Simulation summary

monoclinic Mg6 S5 Se1 (space group C2/m, no. 12)
functional: DFT (LDA)
calculated widest gap near the Fermi level: 2.371 eV
calculated gap between filled and empty levels: 2.371 eV

monoclinic Cu1 In1 Se3 Sr1 (010) (space group P21/m, no. 11), 8.1 Å film
functional: DFT (r2SCAN)
ionization potential: 5.19 eV